Computed values

Task: estimate the r2SCAN+rVV10 result for Ag8CaCd2Ge4MnSe8Te8 (C2, No. 5).
Answer: density ρ 5.65 g/cm³, energy above the convex hull of competing phases 73 meV/atom and atomization energy per atom 3.17 eV per atom

Q: What does r2SCAN give for GeMn6 (C2/m, No. 12)?
A: The highest magnetic moment on any atom is 3.56 μ_B, the saturation magnetic polarisation Js is 0.00 T and the abs((N_↑ − N_↓)/(N_↑ + N_↓)) at EF is 0.00 %.

Q: What does r2SCAN give for Al4Cd3Se15Zn7 (P1, No. 1) (spin polarization neglected)?
A: The mean atomic volume is 24.7 A^3/atom.

Q: What does r2SCAN give for Pt2NiGa (I4/mmm)?
A: The mean atomic volume is 13.8 A^3/atom.

Q: What does r2SCAN give for the PtSbSi (010) surface (Pbca, No. 61)?
A: The specific surface energy is 1.30 J/m².

Q: What does r2SCAN give for Ga3Ni3Sn (P-3m1, No. 164)?
A: The shear elastic modulus is 31.5 GPa and the elastic modulus (E) is 83.8 GPa.

As measured, PbZrO3 (Pbam) has an electronic permittivity of 4.8.
Q: What does r2SCAN give for PbZrO3 (R-3)?
A: The ε∞ (r2SCAN) is 4.52.

Q: What does r2SCAN give for Hg12O18RhZn5 (Cm, No. 8)?
A: The density ρ is 9.41 g/cm³, the energy above the convex hull of competing phases is 156 meV/atom, the atomization energy per atom is 2.55 eV per atom and the DOS at EF is 0.09 per eV per atom.